Q: What does LDA give for corrosive sublimate [R-3m] (remark: without LO-TO splitting)?
A: The highest Γ-point phonon frequency is 222 cm-1.

Q: What does PBE+D3 give for In3Ga4AlAs8 [Pm] (on the lattice of In3Ga4AlP8)?
A: The calculated bandgap energy is 0.55 eV.

Task: estimate the PBEsol result for CoBaCO2 [P4/mmm] (fixed SrCoCO2 cell).
Answer: net magnetization 0.14 μB/atom

Q: What does PBEsol give for CaCu5-type YCu5 [P6/mmm]?
A: The density of states within about 0.2 eV of the Fermi energy is 0.562 states/eV per atom.

Q: What does HSE06@PBE give for a sheet of Al6TeSe3S2 (on the lattice of Ga6TeSe3S2)?
A: The calculated bandgap energy is 2.71 eV.

Q: What does SevenNet-0 (machine-learned potential) give for SnHfO4 [P-421m]?
A: The volume per atom is 12.7 Å3/atom.

Q: What does PET-MAD-S 1.6+D3(BJ) (machine-learned potential) give for Al2SeS [R3m]?
A: The bulk modulus B is 41 GPa.

Q: What does rev-vdW-DF2 give for Ge4OS3 [Pm] (uniaxially strained by -1.6% along [010])?
A: The energy relative to the unstrained structure is 1.150 meV/atom and the uniaxial stress (+ tensile, − compressive) is -1.192 GPa.